We ran r2SCAN on monoclinic lithium aluminum telluride Li5AlTe4 (P2_1/m) and found that its ρ is 3.80 g cm⁻³, its E_compound − E_competing phases is 22 meV per atom and its E_coh is 3.09 eV per atom. We ran r2SCAN on monoclinic calcium neodymium gallium oxide CaNd2Ga2O7 (Cc) and found that its ρ is 6.59 g cm⁻³ and its E_compound − E_competing phases is 37 meV per atom. We ran r2SCAN on trigonal titanium tantalum mercury carbide Ti2Ta3Hg2C4 (P-3m1) and found that its ρ is 12.30 g cm⁻³, its E_compound − E_competing phases is 43 meV per atom, its E_coh is 6.55 eV per atom and its density of states at the Fermi level is 0.32 per eV per atom. We ran r2SCAN+U on triclinic potassium vanadium fluoride KV15F48 (P-1) and found that its ρ is 3.49 g cm⁻³, its E_compound − E_competing phases is 21 meV per atom and its density of states at the Fermi level is 0.17 per eV per atom. We ran r2SCAN+U+rVV10 on monoclinic lithium copper oxide LiCuO2 (C2/m) and found that its ρ is 4.57 g cm⁻³. When triclinic V7(BO3)8 (P1) is calculated with r2SCAN+U, the ρ is 3.84 g cm⁻³ and the E_compound − E_competing phases is 60 meV per atom. When monoclinic Zr6GeTa2O18 (C2/c) is calculated with r2SCAN, the ρ is 6.45 g cm⁻³, the E_compound − E_competing phases is 26 meV per atom and the E_coh is 7.26 eV per atom. We ran r2SCAN on Li2SiH6 (P42/mnm) and found that its ρ is 1.10 g cm⁻³ and its E_coh is 2.60 eV per atom. When Cu2HgAl2Te5 (C2221) is calculated with r2SCAN+rVV10, the ρ is 5.95 g cm⁻³, the E_compound − E_competing phases is 6 meV per atom and the E_coh is 3.23 eV per atom. We ran r2SCAN on monoclinic lithium thorium zirconium telluride Li8Th3ZrTe12 (P2) and found that its ρ is 5.22 g cm⁻³, its E_compound − E_competing phases is 23 meV per atom and its E_coh is 3.88 eV per atom. When orthorhombic Ta29AsN50 (Amm2) (NM calculation) is calculated with r2SCAN, the ρ is 9.80 g cm⁻³ and the E_coh is 7.11 eV per atom. Experiment gives V2O5 (rhombic, Pmmn) a density of 3.357 g/cm³ (291 K). We ran r2SCAN+D4 on monoclinic vanadium oxide V2O5 (P2_1/m) and found that its ρ is 3.49 g cm⁻³ and its E_compound − E_competing phases is 50 meV per atom.